H₂HgF₄ in C2/m, at 6 gigapascals by GW (G0W0 from HSE06) => calculated bandgap 6.14 eV
BaHfP₂O₈ in P3̄m1, (0001) plane strained biaxially by -0.75% by revPBE0 => calculated bandgap 7.11 eV
Co₆Zn₃SiGe₂ in Cmmm by MACE-MPA-0 (machine-learned potential) => mean atomic volume 11.6 Å³ per atom
potassium barium molybdenum oxide (K₂BaMo₂O₈) in R3̄m by HISS => mean atomic volume 17.3 Å³ per atom
AlSBr in C2/m by r2SCAN+D3(BJ) => mean atomic volume 26.1 Å³ per atom
AlInSi₂S₆ in Cm, uniaxial strain ε = +2.4% along [100] by rVV10 => lowest ω_opt(Γ) (< 0 if imaginary) 59.54 cm⁻¹
Sr₂BrCl₃ in P4̄m2 by GGA-PBEsol => formation energy per atom -2.48 eV/atom
strontium aluminum arsenide (Sr₃Al₂As₄) in C2/c, +1.5% biaxial strain parallel to (100), zero out-of-plane strain by r²SCAN (remark: without LO-TO splitting) => ω_max(Γ) 335 cm⁻¹
Ag₂HgGeSe₃Te in Cm, at 2 gigapascals by HSE => calculated direct gap Eg,dir 0.495 eV
intermetallic BaMg in Cmcm by DFT-LDA => mean atomic volume 36.5 Å³ per atom
ZnSc2ZrN4 in I-4 by PBEsol+U => calculated bandgap 2.60 eV
intermetallic Y₆Zn₃HgIn₂ in I4mm by DFT-LDA => electronic density of states near the Fermi level (within about 0.4 eV) 0.785 states/eV per atom
AuGeP₂ in I4̄2d by r²SCAN => mean atomic volume 20.7 Å³ per atom
intermetallic PdIn₂ in P4/mmm by GGA-PBEsol => electronic density of states near the Fermi level (within about 0.2 eV) 0.379 states/eV per atom, average band velocity magnitude at EF 9.780 10⁵ m/s, Voigt–Reuss–Hill shear modulus 23.44 GPa, isotropic Young's modulus in the Voigt–Reuss–Hill (VRH) scheme 64.13 GPa, C11 97.86 GPa, C12 55.19 GPa
InAlSTe in Pm, (001) plane strained biaxially by -0.5% by r2SCAN0 => calculated direct gap Eg,dir 2.797 eV
tetragonal PbTiO₃ in P4mm, sheared by +1.5% between the [001] and [100] axes by GGA-PBEsol => lowest ω_opt(Γ) (< 0 if imaginary) 93.91 cm⁻¹, mean high-frequency relative permittivity 6.987, orientationally averaged refractive index in the long-wavelength limit 2.643 [experimental value: unstrained PbTiO3 (P4mm): electronic permittivity = 7 (300 K); unstrained PbTiO3 (tetragonal, P4mm): refractive index = 2.75 (at 589 nm)]
TiPt2S3Se3 in P3m1, -1.5% biaxial strain in the (0001) plane by r2SCAN+D3(BJ) (remark: without LO-TO splitting) => ω_max(Γ) 354 cm⁻¹
NiWSe4 in P2/c by r²SCAN => mean atomic volume 19.2 Å³ per atom
intermetallic CuPd₂In₃ in P3̄m1 by DFT-LDA => electronic density of states near the Fermi level (within about 0.2 eV) 0.247 states/eV per atom
Pb3ZrTi2O9 in P4mm by MACE-MPA-0 (machine-learned potential) => formation energy per atom -2.50 eV/atom
cesium silver yttrium chloride (CsAg₂YCl₆) in R3̄ by DFT-LDA => lowest ω_opt(Γ) (< 0 if imaginary) 24.72 cm⁻¹
Al₂PAs in P4̄m2, (110) plane strained biaxially by -2% by r²SCAN => mean atomic volume 21.2 Å³ per atom
rubidium hafnium iodide (Rb₂HfI₆) in R3̄ by DD-r2SCANH => calculated bandgap 4.11 eV
Ag₂SnSTe₂ in P3m1 by LDA (VWN) => electronic density of states near the Fermi level (within about 0.2 eV) 0.626 states/eV per atom